DFT results

| Formula | Symmetry | Theory | net magnetization [Bohr magnetons per atom] |
|---|---|---|---|
| Ti2CoGa3 | P4/mmm, no. 123 | DFT (PBEsol) | 0.07 |
| CaRu2S2O4 | C2, no. 5 | DFT (LDA) | 0.00 |